First-principles data

Crystal	Symmetry	Theory	r2SCAN Reuss-averaged bulk modulus at 300 K [GPa]
α-SrTa<sub>2</sub>O<sub>6</sub>	-	r²SCAN, Reuss's bound at 300 K	131.0
TiW2Si6	C222	r²SCAN, Reuss's bound at 300 K	197.0
orthorhombic TiCoNi<sub>2</sub>	No. 38	r²SCAN, Reuss's bound at 300 K	192.9
ZrNi3Ge2	C2/m	r²SCAN, Reuss's bound at 300 K	164.7
antiperovskite Sc<sub>3</sub>PbB	-	r²SCAN, Reuss's bound at 300 K	81.2
monoclinic Li<sub>4</sub>Ca<sub>3</sub>Si<sub>2</sub>N<sub>6</sub>	No. 12	r²SCAN, Reuss's bound at 300 K	99.4
cubic MnPt<sub>7</sub>	No. 225	r²SCAN, Reuss's bound at 300 K	237.1
MoCoSi	Pnma	r²SCAN, Reuss's bound at 300 K	236.7
Sc2Al	P63/mmc	r²SCAN, Reuss's bound at 300 K	70.7
orthorhombic CaYZn<sub>10</sub>	No. 47	r²SCAN, Reuss's bound at 300 K	74.9
monoclinic VFeSi<sub>2</sub>	No. 4	r²SCAN, Reuss's bound at 300 K	155.4
monoclinic LiNb<sub>3</sub>O<sub>8</sub>	No. 14	r²SCAN, Reuss's bound at 300 K	98.5